amorphous gallium zinc oxide with an atomic Ga:Zn ratio of 5:1, O atom (bonded to 2 Ga and 1 Zn at 1.83 to 1.91 Å) (the lower in coupling of 2 such), defect-free quenched configuration #6 by r²SCAN with semicore states (remark: such values missed their lab check; a learned potential made the glass) -> ¹⁷O C_Q 4.90 MHz
dissociative electron capture by Mn(OH)(CO)3 in the gas phase giving Mn(CO)3 + OH⁻ by CCSD(T)//ωB97X-D3(BJ) (remark: not checked against measurements; some of this molecule's thresholds have a large triples correction; spin-contaminated) -> thermochemical onset at 0 K 2.98 eV